Calculated properties

Within ωB97X-D3(BJ), the gas-phase oxidative addition Ir(C2H4)(acac) + Si2H6 → Ir(C2H4)(SiH3)2(acac) (acac: acetylacetonate) is found to have an Ir Hirshfeld charge (first reactant) of 0.18 e, a silicon-silicon internuclear separation in the reacting bond of the second reactant of 2.33 Å, a MBO(Si–Si) for the reacting bond in the second reactant of 0.95 and a net atomic charge of the reacting Si in reactant 2 by Hirshfeld partitioning of 0.2 e.

the gas-phase oxidative addition IrH(CO)3 + H2O → IrH2(OH)(CO)3 was studied in ωB97X-D3(BJ), where its Ir Hirshfeld charge (first reactant) equals -0.10 e, its length of the reacting O–H bond in the second reactant equals 0.96 Å, its Mayer bond order in reactant 2 of the O–H bond involved in the reaction equals 1.00 and its net atomic charge of O in the second reactant from Hirshfeld analysis equals -0.33 e.

the gas-phase oxidative addition Ir(C2H4)Cp + H2O → IrH(C2H4)Cp(OH) was studied in ωB97X-D3(BJ), where its Ir Hirshfeld charge (first reactant) equals 0.16 e, its length of the reacting O–H bond in the second reactant equals 0.96 Å, its Mayer bond order in reactant 2 of the O–H bond involved in the reaction equals 1.00 and its net atomic charge of O in the second reactant from Hirshfeld analysis equals -0.33 e.